Simulation summary

At the PET-MAD-S 1.6 (machine-learned potential) level, a sheet of WSe2 (remark: doubtful: it includes the strain energy of another functional's geometry) shows a ΔH$_{f}$ of -0.61 eV per atom.